Simulation summary

| Crystal | Symmetry | Functional | Cell volume per atom [A^3/atom] |
|---|---|---|---|
| CoNb₂P | P2₁/m | DFT-r2SCAN | 14.4 |
| Al₁₄GaMg | Amm2 | DFT-r2SCAN | 16.4 |
| NiBi3 | P21/m | r2SCAN+rVV10 | 26.1 |
| Ca2Ni3AgAs4 | P-4m2 | DFT-r2SCAN | 17.3 |
| Al₂ZnHf₆ | P-62m | DFT-r2SCAN | 20.0 |
| K₂NiN₄O₁₂ | Cc | r2SCAN+U | 13.9 |
| MgCu₆OF₁₁ | P1 | r2SCAN+U | 11.5 |
| Zn₂Ag₃Cu₃ | Amm2 | DFT-r2SCAN | 14.3 |
| Ni₁₂Mn₃Mo | P4/mmm | DFT-r2SCAN | 11.3 |
| MgFe₄P₄O₁₆ | P1 | r2SCAN+U | 15.0 |
| Sn₃Ni₁₂Te | P4/mmm | DFT-r2SCAN | 12.6 |
| PdCuTlF₅ | Imma | DFT-r2SCAN | 15.5 |
| La₃Si₄ | Cmcm | DFT-r2SCAN | 24.2 |
| MgCdGe2P4 | I-4 | DFT-r2SCAN | 22.2 |
| CeTl₂As₂O₆ | C2/m | r2SCAN+rVV10 | 17.2 |
| BiInPt₂Hf₂ | I-42d | DFT-r2SCAN | 22.0 |
| Ta₃Pb₂RbO₁₀ | P4/mmm | DFT-r2SCAN | 14.9 |
| TiPd8Sb2 | C2/m | DFT-r2SCAN | 16.3 |
| Li4IrTcO6 | C2 | DFT-r2SCAN | 8.9 |
| Ba3NiRuSbO9 | P-3m1 | r2SCAN+U | 13.9 |
| BiInF4 | I41/amd | DFT-r2SCAN | 17.2 |
| BiCs₅H₂ | Cmcm | r2SCAN+rVV10 | 43.9 |
| Hg₂NaF₅ | Cmcm | DFT-r2SCAN | 17.8 |
| GaZn₄Mg₅ | P4/mmm | DFT-r2SCAN | 17.6 |